DFT (r2SCAN) gives stannite-type Cu2HgSnTe4 a heat of formation of -0.2 eV per atom.
derived from the RPA on formation and cohesion (on r2SCAN's orbitals) predicts that barium digermanate (Cmce) has a RPA formation energy per O atom of -3.69 eV.
HSE06 fit to orders gives ZnMn3O7·3H2O (R-3) (transition: Curie) a Weiss temperature θ from exchange constants fitted to HSE06 spin-configuration energies of 24 K.
HSE06 with spin-orbit coupling gives Mg2SnSiAs4 (I-4) a calculated E_gap of 1.8 eV.
DFT (r2SCAN) predicts that Ga2Al4O8(O2) (Pnnm) has a V/N of 12 Å³/atom.
DFT (r2SCAN) gives Ti2Si(111) (I4/mcm) a specific surface energy of 2.5 J m⁻².
G0W0@r2SCAN (with r2SCAN's spin-orbit coupling added) gives P4Se5 (Pna21) a calculated G0W0+SOC direct band gap of 3.14 eV and a calculated energy of the minimum direct gap above Eg in G₀W₀ with SO coupling of 0.06 eV.
r2SCAN+DMFT at 600 K with a fixed double counting, paramagnetic predicts that MnFe3Al (P21/c) has a DMFT bandgap Eg in the PM phase of 0.0 eV, a largest single-axis instantaneous local moment from dynamical mean-field theory of 3.00 Bohr magnetons and a DMFT long-time local moment along one axis in the paramagnetic state, maximum over sites of 2.50 Bohr magnetons.
derived from diffusion Monte Carlo on cohesion (with LDA's fixed nodes) and from the RPA on formation and cohesion (on r2SCAN's orbitals) predicts that sodium chloride (P63/mmc) has a cohesive energy missed by the RPA of 0.13 eV per atom.
the RPA on formation and cohesion (on r2SCAN's orbitals) gives La2Rh7 (R-3m) a RPA-calculated E_form of -0.394 eV per atom.
r2SCAN+rVV10 predicts that Sb4Se3S3 (Pmc21) has a density ρ of 5.26 g/cm^3, an E_compound − E_competing phases of 7 meV atom⁻¹ and a cohesive energy (E_coh) of 3.15 eV per atom.
the RPA on formation and cohesion (on r2SCAN's orbitals) gives Fe2IrGa (F-43m) a cohesive energy in the random-phase approximation of 4.90 eV per atom and a RPA-calculated E_form of -0.298 eV per atom.
DFT (r2SCAN) predicts that Ti3GaC2 MAX phase has a V/N of 12 Å³/atom.
hybrid DFT (HSE06) predicts that Ba3FeSbO7 (I4mm) has a calculated direct band gap of 2.95 eV.
DFT (r2SCAN) gives Ca2PtSi2 (C2/m) a density ρ of 5.32 g/cm^3, an E_compound − E_competing phases of 33 meV atom⁻¹, a cohesive energy (E_coh) of 4.69 eV per atom and a DOS(EF) of 0.34 per eV per atom.
DFT-PBEsol gives the (31-2) surface of TiV5 (C2/m) a specific surface energy of 2.7 J m⁻².
hybrid DFT (HSE06) predicts that Zn2BeO3 (Imm2) has a heat of formation of -1.9 eV per atom.
the relaxation of a second structure type (r2SCAN+rVV10) gives Al2SiTe (I-42d) a calculated change in the Kohn–Sham gap on adopting the α-NaFeO2 structure type of -1.23 eV and a ΔV/V0 (original phase → α-NaFeO2 type) of -21.5 %.
DFT (r2SCAN) predicts that InSn3Te4 (P4/mmm) has a V/N of 32 Å³/atom.
r2SCAN+rVV10 predicts that LiSbS (P4/nmm) has a first-step gravimetric O2 capacity of 6.6 %.
DFT (r2SCAN) gives Rh3In (Pm-3m) a density ρ of 11.66 g/cm^3, a cohesive energy (E_coh) of 4.85 eV per atom and a DOS(EF) of 0.994 per eV per atom.
hybrid DFT (HSE06) gives CaLaCr2O6 (Pmn21) a K_HSE06 of 197 GPa, a HSE06 shear modulus G of 84 GPa and an E (HSE06) of 221 GPa.
the Wannier-Mott model (on r2SCAN's masses and permittivity) gives MgCd3Te4 (Amm2) (remark: by the Wannier-Mott model) a calculated Eb of the optical-gap exciton of 0.03 eV.
PBEsol+DMFT at 600 K with a fixed double counting, paramagnetic gives Ti3C2 MXene (P63/mmc) a DMFT bandgap Eg in the PM phase of 0.0 eV, a mass enhancement m*/m from DFT+DMFT of 1.14, a Sommerfeld coefficient γ per formula unit from DMFT of 3.7 mJ/(mol K²), a largest single-axis instantaneous local moment from dynamical mean-field theory of 1.55 Bohr magnetons and a DMFT long-time local moment along one axis in the paramagnetic state, maximum over sites of 0.05 Bohr magnetons.
DFT (r2SCAN) predicts that Ba2CaSi4P6 (P21/m) (spin-unpolarized) has a density ρ of 3.37 g/cm^3 and a cohesive energy (E_coh) of 4.26 eV per atom.
DFT (r2SCAN) predicts that ScTiN2 (R-3m) has a shear modulus μ of 193 GPa and an E-modulus of 462 GPa.
DFT (r2SCAN) predicts that ReNi (P4/mmm) has a V/N of 13 Å³/atom.
hybrid DFT (HSE06) gives Mg2C3 (C2/m) a calculated direct band gap of 3.10 eV.
r2SCAN+U gives copper(II) chromate (P-1) a calculated E_gap of 1.9 eV.
DFT (r2SCAN) gives Hf3ZnO (Pm-3m) a magnetic moment of 0.0 Bohr magnetons per atom.
DFT (r2SCAN) predicts that NiSc3AlS7 (P63) has a heat of formation of -1.7 eV per atom.
DFT (r2SCAN) gives Mg6Ge2Si (Immm) a density ρ of 2.76 g/cm^3, an E_compound − E_competing phases of 0 meV atom⁻¹ and a cohesive energy (E_coh) of 2.83 eV per atom.